Calculated properties

At the optB88-vdW level, an ultrathin sheet of GeSSe (space group Pmm2, orthorhombic) (thickness of 2 layers) (remark: doubtful) shows a work function of 4.5 eV.
At the MS1 level, vanadium at the niobium position in ordered KTa0.5Nb0.5O3 (space group I4mm, tetragonal) (1/4 substitution) (remark: doubtful: it includes the strain energy of another functional's geometry) shows a substitution energy of 2.0 eV.
According to DFT (PBEsol), the (100) surface plane of intermetallic Ta2NbMo8 (space group C2/m, monoclinic) (7.8 Å thick film) has a surface energy of 3.5 J/m2.
At the rVV10 level, SiBi4Te7 (space group P-3m1) shows an energy of formation of -0.1 eV/atom.
At the mBEEF level, ordered Mg0.5Zn1.5LaGa2 (space group C222, orthorhombic) shows a density of states within about 0.4 eV of the Fermi level of 0.320 states/eV per atom.
At the MACE-MPA-0 (machine-learned potential) level, HfZrO (hafnium zirconium oxide) (space group P2/m, monoclinic) shows a shear modulus (Hill average) of 80.42 GPa, a Young's modulus (Hill average) of 211.0 GPa, a Poisson's ratio (Hill average) of 0.312, a longitudinal speed of sound in a polycrystal of 5.402 km/s, a transverse speed of sound in a polycrystal of 2.825 km/s and an elastic Debye temperature of 375.8 K.
According to DFT (PBEsol), a neutral Se vacancy in MnNiSe2 (space group P-3m1) (36-atom cell, from the pure elements) has a defect formation energy of 2.0 eV.
According to HSE06 hybrid DFT, Al5P3AsSb (space group R3m) has a calculated band gap of 0.7 eV.